PET-OMat-S+D3(BJ) (machine-learned potential) run on CuCNSe [R3m] finished: lowest optical phonon at the zone centre (negative if imaginary) = 112.7 cm⁻¹, mean lattice thermal conductivity at 300 K = 3.392 W/(m K), lattice thermal conductivity across the c axis at 300 K = 2.775 W/(m K), lattice thermal conductivity along the c axis at 300 K = 4.626 W/(m K), mean lattice thermal conductivity at 300 K with a single isotope of each element = 3.405 W/(m K)
PET-OMat-S (machine-learned potential) run on Al8Zr3La [P3m1] finished: lowest optical phonon at the zone centre (negative if imaginary) = 107.7 cm⁻¹
r²SCAN run on SnGe2STe2 [P3m1], 1 GPa finished: lowest optical phonon at the zone centre (negative if imaginary) = 51.80 cm⁻¹, mean lattice thermal conductivity at 300 K = 1.826 W/(m K), lattice thermal conductivity across the c axis at 300 K = 2.235 W/(m K), lattice thermal conductivity along the c axis at 300 K = 1.007 W/(m K), mean lattice thermal conductivity at 300 K with a single isotope of each element = 1.848 W/(m K)
PBEsol run on SrCaS6 [P-4] finished: lowest optical phonon at the zone centre (negative if imaginary) = 86.77 cm⁻¹, mean electronic relative permittivity = 7.675, long-wavelength refractive index (mean over directions) = 2.771
PBEsol run on NbSbP2O10 [P4mm], (001) biaxial strain, ε = -1.6% finished: lowest optical phonon at the zone centre (negative if imaginary) = -116.7 cm⁻¹, mean electronic relative permittivity = 4.013, long-wavelength refractive index (mean over directions) = 2.003, birefringence (extraordinary less ordinary index) = 0.010
r²SCAN run on AlCo2Mn [Fm-3m], +1.6% biaxial (001) strain at constant perpendicular cell length finished: lowest optical phonon at the zone centre (negative if imaginary) = 227.1 cm⁻¹
r²SCAN run on TiHfZnMgN4 [P2/m], (001) biaxial strain, ε = -1.2% finished: lowest optical phonon at the zone centre (negative if imaginary) = -186.5 cm⁻¹
PBEsol run on MgCaSe2 [Cmcm] finished: lowest optical phonon at the zone centre (negative if imaginary) = 58.89 cm⁻¹, mean electronic relative permittivity = 5.749, long-wavelength refractive index (mean over directions) = 2.398
r²SCAN run on Al4BNP4 [R3m] finished: lowest optical phonon at the zone centre (negative if imaginary) = 79.59 cm⁻¹
HSE06 run on A-type Gd2O3 finished: lowest optical phonon at the zone centre (negative if imaginary) = 103.7 cm⁻¹
r2SCAN+D3(BJ) run on 3R-WS2 [R3m] finished: lowest optical phonon at the zone centre (negative if imaginary) = 300.1 cm⁻¹
PBEsol run on Nb3Hf4 [I4/mmm] finished: lowest optical phonon at the zone centre (negative if imaginary) = 43.67 cm⁻¹